First-principles data

We ran HSE06 on F at the S position in bismuthinite (Bi₂S₃) [Pnma, orthorhombic] (Wyckoff site 4c, atomic coordinates 0.21, 0.25, 0.31) (remark: further charges may be stable) and found that its transition level above valence band (+1/-1) is 1.94 eV and its transition level below conduction band (+1/-1) is 0.04 eV.
When a vacancy on the O sublattice in Ca₂Se₃O₈ [P1̄, triclinic] (site multiplicity 2, Wyckoff letter i, coordinates 0.25, 0.07, 0.96) is calculated with r2SCAN with HSE06 band edges (remark: further charges may be stable), the transition level above valence band (+2/+1) is 1.32 eV, the transition level below conduction band (+2/+1) is 3.61 eV, the transition level above valence band (+1/0) is 2.07 eV and the transition level below conduction band (+1/0) is 2.86 eV.